{"compound": "orthorhombic ordered Ba0.5Sr0.5Zr0.5Ti0.5O3", "space_group": "Pmmm", "method": "hybrid DFT (HSE06)", "calculated band-gap energy [eV]": 3.68}